Simulation summary

r²SCAN+rVV10 run on Te7O12F4 [P1] finished: density = 5.62 g/cm³, E_hull (compound itself excluded from the hull) = 35 meV/atom, energy of cohesion = 3.76 eV/atom